formula	space group	case	functional	remark	result
BeSnP2	I-42d	(110) surface, 7.6 Å film	PBEsol	-	IP 5.3 eV
ordered Sn<sub>0.5</sub>Ge<sub>0.5</sub>	No. 119	-	PBEsol	-	D(E) averaged from about 0.4 eV below to about 0.4 eV above E<sub>F</sub> 0.443 states/eV per atom; mixing energy relative to Sn and Ge in the I41/amd structure 37.74 meV/atom
TiSn<sub>2</sub>Se<sub>6</sub>	No. 164	phosphorus replacing selenium (site 2 of 3), x_P = 16.7%	PBE+D3(BJ)	-	cell length a 3.732 Å; unit-cell parameter c 17.15 Å; average distance from the dopant site to its 3 nearest neighbors 2.509 Å; change in cell volume per atom -4.651 %
HfSnSe<sub>4</sub>	No. 164	sulfur replacing selenium (next to 3 Hf), 1 out of 16	mBJ	-	calculated largest eigenvalue gap in the neighborhood of the Fermi level 0.906 eV; calculated highest occupied to lowest unoccupied eigenvalue gap 0.906 eV
(100) ordered AlSe<sub>0.5</sub>S<sub>0.5</sub> surface	No. 31	11.2-Å-thick slab	PBE	-	average nearest-neighbor distance 2.305 Å; slab thickness between the outermost nuclei 9.892 Å; min. internuclear distance 2.171 Å
TiTaAl<sub>6</sub>	No. 123	tungsten replacing tantalum, 1 out of 4	LAK	-	D(E) averaged from about 0.4 eV below to about 0.4 eV above E<sub>F</sub> 0.257 states/eV per atom
w-BN	P63mc	neutral B vacancy, under +1.5% of biaxial strain in the (0001) plane, 36-atom cell, B-rich	PBE	doubtful: it includes the strain energy of another functional's geometry	energy of formation 7.7 eV
AgBa<sub>3</sub>N	No. 194	-	WC	-	V/N 32 Å^3/atom
ScGe2SbSe5	P3m1	sheet, 1 layer	rev-vdW-DF2	doubtful	CBM depth below vacuum 4.3 eV
MoHfS<sub>4</sub>	No. 187	bismuth replacing sulfur (next to 3 Mo), x_Bi = 25%	r2SCAN	-	D(E) averaged from about 0.4 eV below to about 0.4 eV above E<sub>F</sub> 0.524 states/eV per atom
(110) CoPdNi surface	No. 107	7.3-Å-thick slab	MACE-MPA-0 (machine-learned potential)	-	surface energy σ 1.8 J m-2
WMo<sub>5</sub>	No. 10	-	MACE-MPA-0 (machine-learned potential)	-	heat of formation 0.0 eV/atom